First-principles data

| formula | symmetry | case | functional | remark | top optical phonon [cm⁻¹] |
|---|---|---|---|---|---|
| tetragonal CuBiS₂ | I4̄2d | - | HSE06 | without LO-TO splitting | 280 |
| monoclinic Be₃ZnSeTe₃ | Pm | +1% (100) biaxial strain | HSE06 | without LO-TO splitting | 519 |
| monoclinic AlB₃Sb₃As | Pm | - | SevenNet-l3i5 (machine-learned potential) | without LO-TO splitting | 632 |
| InTe | Fm-3m | -1.2% biaxial strain in the (111) plane | PBEsol | without LO-TO splitting | 93 |
| monoclinic In₄S₄TeSe | C2/m | - | r²SCAN | without LO-TO splitting | 314 |
| L12 ZrAl3 | Pm-3m | at 3 GPa | PBEsol | without LO-TO splitting | 344 |
| orthorhombic CdZn₃Te₄ | Pmm2 | - | r²SCAN | without LO-TO splitting | 184 |
| hexagonal ScLiO₂ | P6₃/mmc | - | PBEsol | without LO-TO splitting | 922 |